First-principles data

When Ni5Si (#189) is calculated with DFT-PBEsol, the DOS near EF (about ±0.2 eV) is 1.251 states/eV per atom, the Hill-averaged shear modulus GH is 78.56 GPa, the aggregate Young's modulus Y (VRH) is 212.5 GPa, the C11 is 360.5 GPa, the C12 is 203.2 GPa and the C13 is 155.3 GPa. When WRuNi2 (#119) is calculated with DFT (LDA), the DOS near EF (about ±0.2 eV) is 0.898 states/eV per atom and the Fermi velocity averaged over the Fermi surface is 2.768 10⁵ m/s. When a (10-10) slab of CaMg3 (#194) (film thickness 11.7 Å) is calculated with DFT-r2SCAN (remark: doubtful), the DOS near EF (about ±0.2 eV) is 0.591 states/eV per atom. We ran DFT-r2SCAN on a (110) slab of Y2ZrSb3 (#139) (film thickness 12.0 Å) and found that its DOS near EF (about ±0.2 eV) is 0.324 states/eV per atom. When a (100) slab of TaGeSb (#129) (film thickness 7.4 Å) is calculated with HISS+SOC, the DOS near EF (about ±0.2 eV) is 0.559 states/eV per atom. When Sc3PdNi2 (#123) is calculated with r2SCAN+rVV10, the DOS near EF (about ±0.2 eV) is 0.576 states/eV per atom. We ran DFT-PBEsol on a (11-20) film of CoPt2Ni2Si4 (roughly 8 Å in thickness, outermost Co sites occupied by Mo) and found that its DOS near EF (about ±0.2 eV) is 0.516 states/eV per atom. We ran HISS on a (10-11) slab of Ti7Ni6 (#166) (film thickness 8.2 Å) and found that its DOS near EF (about ±0.2 eV) is 0.716 states/eV per atom. When a (100) slab of CrB-type MnB (film thickness 4.4 Å) is calculated with DFT-PBEsol, the DOS near EF (about ±0.2 eV) is 0.684 states/eV per atom, the near-EF spin polarization is -12.73 % and the max. atomic spin moment ms is 2.450 Bohr magnetons. When a (11-20) slab of V4InC2Sb (#187) (film thickness 4.6 Å) is calculated with DFT-HSE06, the DOS near EF (about ±0.2 eV) is 0.476 states/eV per atom. When the (10-10) surface of SrMgAu2Ga2 (P-3m1) (11.6 Å film) is calculated with DFT-r2SCAN (remark: doubtful), the DOS near EF (about ±0.2 eV) is 0.480 states/eV per atom. When ReB2-type RuB2 (P63/mmc) is calculated with DFT-HSE06, the DOS near EF (about ±0.2 eV) is 0.216 states/eV per atom. When TaPt2 (#71) is calculated with DFT-PBEsol, the DOS near EF (about ±0.2 eV) is 0.503 states/eV per atom, the Fermi velocity averaged over the Fermi surface is 6.281 10⁵ m/s, the Hill-averaged shear modulus GH is 122.4 GPa, the aggregate Young's modulus Y (VRH) is 321.1 GPa, the Poisson's ratio (Voigt–Reuss–Hill average) is 0.312 and the longitudinal wave velocity of the polycrystalline aggregate is 4.693 km/s. We ran rMS-RPBEl on a (110) film of IrIn2 (roughly 9 Å in thickness, outermost In sites occupied by Sn) (remark: doubtful) and found that its DOS near EF (about ±0.2 eV) is 0.542 states/eV per atom. We ran DFT-r2SCAN on a (010) slab of RuIrCo4 (#38) (film thickness 6.5 Å) and found that its DOS near EF (about ±0.2 eV) is 0.858 states/eV per atom, its near-EF spin polarization is -33.13 % and its max. atomic spin moment ms is 2.084 Bohr magnetons. When a (010) slab of Ca2Fe2Ge2N (#12) (film thickness 9.8 Å) is calculated with BEEF-vdW, the DOS near EF (about ±0.2 eV) is 0.710 states/eV per atom.